DFT results

Formula & Case & Theory & Remark & Bulk-to-segregation-site energy difference for the solute, substitutional in bulk Al$_{3}$Sc as reference (negative = exothermic segregation) [eV] \\
\hline
Zn substituting for Sc at the Σ5 (210)[001] symmetric tilt grain boundary in L1_2-Al$_{3}$Sc & substituting on the most open Sc site, one solute atom per 1.12 nm² & r²SCAN & not checked against measurements; the solute relaxes over 1 Å off that site & -0.68 \\